{"formula": "monoclinic Ag2Rb2Cs2PAs", "sg": "Pm", "xc": "GGA-PBEsol", "remark": "doubtful", "average electron effective mass [mₑ]": 0.41}